Task: estimate the r²SCAN+rVV10 result for VS2 (space group R-3m).
Answer: interband part of Im ε(ω) at a photon energy of 0.5 eV 29, interband part of Im ε(ω) at a photon energy of 0.75 eV 22, interband part of Im ε(ω) at a photon energy of 1 eV 26, interband part of Im ε(ω) at a photon energy of 1.25 eV 19, interband part of Im ε(ω) at a photon energy of 1.5 eV 10 and interband part of Im ε(ω) at a photon energy of 2 eV 16

Q: What does r²SCAN + spin-orbit coupling give for Bi2O2S (bismuth oxysulfide) (space group No. 15)?
A: The r²SCAN energy gap with spin-orbit interaction is 1.40 eV.

Task: estimate the r²SCAN+U result for MnGa2MoO8 (space group No. 65).
Answer: Mn–O nearest-neighbor distance 1.88 angstrom, Ga–O nearest-neighbor distance 1.91 angstrom and Mo–O nearest-neighbor distance 1.91 angstrom

Q: What does r2SCAN give for V6WAl (space group No. 38)?
A: The mean Bader atomic volume of vanadium is 12.5 Å³, the mean Bader atomic volume of tungsten is 21.5 Å³ and the mean Bader atomic volume of aluminum is 13.7 Å³.

Task: estimate the r²SCAN+rVV10 result for BaLa4Sb5 (space group No. 71).
Answer: interband part of Im ε(ω) at a photon energy of 0.5 eV 12, interband part of Im ε(ω) at a photon energy of 0.75 eV 9.3, interband part of Im ε(ω) at a photon energy of 1 eV 9.6, interband part of Im ε(ω) at a photon energy of 1.25 eV 9.1, interband part of Im ε(ω) at a photon energy of 1.5 eV 8.2 and interband part of Im ε(ω) at a photon energy of 2 eV 6.9

Q: What does r²SCAN+rVV10 give for KAg2NbBr8 (space group P-1)?
A: The m*_DOS (electrons) is 0.80 m0, the effective conduction band density of states (300 K) is 1.8e+19 cm⁻³, the energy separation to the next conduction band is 0.23 eV, the hole effective mass m_p* is 2.5 m0, the hole density-of-states effective mass is 2.8 m0 and the hole effective density of states (Nv) at 300 K is 1.2e+20 cm⁻³.

Task: estimate the r²SCAN+rVV10 result for C18H14Cl4CuN4O10 (space group No. 2).
Answer: N 2p orbital occupancy per atom 3.2, centre of gravity of the occupied N 2p states with respect to the top of the valence band -6.43 eV, H 1s orbital occupancy per atom 0.5, centre of gravity of the occupied H 1s states with respect to the top of the valence band -7.59 eV, Cl 3p orbital occupancy per atom 5.1 and centre of gravity of the occupied Cl 3p states with respect to the top of the valence band -3.72 eV

Q: What does r2SCAN give for Ba3ScNb2O9 (space group No. 164)?
A: The CIE 1976 lightness is 35, the CIELAB red-green coordinate a* is -5, the CIE 1976 b* coordinate is -9 and the chroma C* is 10.

Q: What does r²SCAN+rVV10 give for Ag3InAl2Se6 (space group No. 82)?
A: The in-plane (ab) hole effective mass is 1.4 m0 and the m_h* along c is 0.90 m0.

Task: estimate the r2SCAN result for Nb4Fe3Si5 (space group No. 38).
Answer: formation energy -0.52 eV per atom

Task: estimate the r²SCAN+rVV10 result for Sr8IrPd2 (space group No. 12).
Answer: bulk resistivity times mean free path along the axis where the product is largest 62.8 ×10⁻¹⁶ Ω m²

Q: What does HSE06 give for BaTiF5 (space group C2/c)?
A: The largest magnitude of the magnetisation integrated over one Ti-centred atomic sphere is 0.70 Bohr magnetons.